When KAg2SbSe4 [I-42m] (biaxially strained by +0.5% in the (100) plane) is calculated with DFT (PBEsol), the volume is 28 Å³ per atom.
We ran rVV10 on PdS6F2 [C2/m] and found that its volume is 20 Å³ per atom.
We ran DFT (PBEsol) on ScZrAl intermetallic [I4mm] and found that its volume is 20 Å³ per atom.
We ran DFT (PBEsol) on Tl2Ga2AlSb5 (thallium gallium aluminum antimonide) [R3m] and found that its volume is 32 Å³ per atom.
When Ge3Sn3C2 [Pmm2] is calculated with DFT (PBEsol), the volume is 20 Å³ per atom.
When La2PtCuGe2 (lanthanum platinum copper germanide) [P-6m2] is calculated with DFT-LDA, the volume is 21 Å³ per atom.
When AlGa3AsSb3 [Pmm2] is calculated with optB88-vdW, the volume is 28 Å³ per atom.
We ran AM05 on Pb2SnSTeSe [C2] and found that its volume is 29 Å³ per atom.
When Ru3Rh2Pt intermetallic [P3m1] is calculated with mBEEF, the volume is 14 Å³ per atom.
We ran PET-OMat-S+D3(BJ) (machine-learned potential) on YWN3 (yttrium tungsten nitride) [R3c] (at a pressure of 5 GPa) and found that its volume is 12 Å³ per atom.
We ran SevenNet-0+D3(BJ) (machine-learned potential) on Ga4PAsSb2 [Pmm2] (+0.75% uniaxial strain along [010]) and found that its volume is 25 Å³ per atom.
We ran MS1 on Mg4SnSe5 [Immm] and found that its volume is 22 Å³ per atom.